First-principles data

CaTiO3 (perovskite, 8 f.u. cell, 6 Sr in place of Ca, 6 Zr in place of Ti), one quasi-random cell, stress-free, space group P1, pseudocubic axes a ≤ b ≤ c
functional: PBEsol on r2SCAN+rVV10 geometries
remark: not checked against measurements
average BEC of Zr along a: 6.06 e
⟨Z*bb⟩ of Zr: 6.04 e
mean Zr Born charge Z* parallel to the c axis: 5.91 e
average BEC of Ti along a: 6.06 e
⟨Z*bb⟩ of Ti: 6.03 e
mean Ti Born charge Z* parallel to the c axis: 5.38 e